{"formula": "Fe2NiPt", "sg": "Cmmm", "case": "+3% biaxial strain in the (010) plane", "xc": "r2SCAN meta-GGA", "density of states within about 0.2 eV of the Fermi level [states/eV per atom]": 0.657, "mean Fermi velocity [10⁵ m/s]": 4.349, "spin polarisation near the Fermi level [%]": -61.76, "largest spin moment on one atom [μB]": 3.093}
{"formula": "CoIrPt2CuAl5", "sg": "Pm", "case": "on the lattice of CoIrNi2CuAl5", "xc": "DFT (PBEsol)", "density of states within about 0.2 eV of the Fermi level [states/eV per atom]": 0.303}
{"formula": "SnTe4W", "sg": "P3m1", "xc": "r2SCAN meta-GGA", "density of states within about 0.2 eV of the Fermi level [states/eV per atom]": 0.467}
{"formula": "Ag2Al3Co2In3", "sg": "Pm", "xc": "SCAN", "remark": "doubtful", "density of states within about 0.2 eV of the Fermi level [states/eV per atom]": 0.297}
{"formula": "Al2In", "sg": "P-3m1", "xc": "WC", "remark": "doubtful: the k-mesh, or the interpolation on it, may be too coarse", "density of states within about 0.2 eV of the Fermi level [states/eV per atom]": 0.445}
{"formula": "Li3Ti2Ir3B", "sg": "R3m", "case": "on the lattice of Li3Zr2Ir3B", "xc": "DFT (PBEsol)", "density of states within about 0.2 eV of the Fermi level [states/eV per atom]": 0.701, "spin polarisation near the Fermi level [%]": 12.19, "largest spin moment on one atom [μB]": 0.134}
{"formula": "HfS6TaV", "sg": "P3m1", "case": "+2% uniaxial strain along [1-100]", "xc": "PBE+D3(BJ)", "density of states within about 0.2 eV of the Fermi level [states/eV per atom]": 0.355, "spin polarisation near the Fermi level [%]": 41.04, "largest spin moment on one atom [μB]": 1.131, "energy relative to the unstrained cell [meV/atom]": 3.049, "uniaxial stress, positive in tension [GPa]": 2.682}
{"formula": "AuCo2FeNi4", "sg": "Pmm2", "xc": "r2SCAN meta-GGA", "density of states within about 0.2 eV of the Fermi level [states/eV per atom]": 0.631, "spin polarisation near the Fermi level [%]": -55.53, "largest spin moment on one atom [μB]": 3.005}
{"formula": "Co5Fe2Pt3", "sg": "P3m1", "xc": "DFT (PBEsol)", "density of states within about 0.2 eV of the Fermi level [states/eV per atom]": 1.154, "spin polarisation near the Fermi level [%]": -56.17, "largest spin moment on one atom [μB]": 2.522}
{"formula": "NbO4Ru", "sg": "Cmmm", "case": "+1.5% shear strain between [001] and [010]", "xc": "AM05", "density of states within about 0.2 eV of the Fermi level [states/eV per atom]": 0.632, "spin polarisation near the Fermi level [%]": -39.58, "largest spin moment on one atom [μB]": 0.504}
{"formula": "Si4TaW", "sg": "C2/m", "case": "+2.4% biaxial strain in the (010) plane", "xc": "rev-vdW-DF2", "density of states within about 0.2 eV of the Fermi level [states/eV per atom]": 0.271}
{"formula": "BaNbO6PbZr", "sg": "Pmm2", "xc": "DFT (PBE)", "density of states within about 0.2 eV of the Fermi level [states/eV per atom]": 0.310}